Computed values

## ZrB2 (P6/mmm), interstitial O, under 1 bar each of H2O and H2, if no compound forms
PBEsol on rescaled r²SCAN geometries results
remark: not checked against measurements
log10 of the solubility in O atoms per host atom (100 °C): -54.2
log10 of the solubility in O atoms per host atom (400 °C): -31.0
log10 of the solubility in O atoms per host atom (800 °C): -20.1

## HfB2 (P6/mmm), interstitial O, under 1 bar each of H2O and H2, if no compound forms
r²SCAN+rVV10 on rescaled r²SCAN geometries results
remark: not checked against measurements
log10 of the solubility in O atoms per host atom (100 °C): -57.9
log10 of the solubility in O atoms per host atom (400 °C): -33.2
log10 of the solubility in O atoms per host atom (800 °C): -21.6

## Nb₄N₃ (I4/mmm, #139), O at an interstitial site (Oᵢ), O_N plus the kicked-out N atom, p_O₂ = 1 bar, competing compounds not considered
r²SCAN+rVV10 on rescaled r²SCAN geometries results
remark: not checked against measurements; the lowest interstitial has a host atom off its site, which may take a high barrier to reach; in the undisturbed crystal it would dissolve less, bind to vacancies more strongly and perhaps move faster; beyond the dilute limit, so only a formal value
log10 of the solubility in O atoms per host atom (100 °C): 32.9
log10 of the solubility in O atoms per host atom (400 °C): 16.3
log10 of the solubility in O atoms per host atom (800 °C): 8.6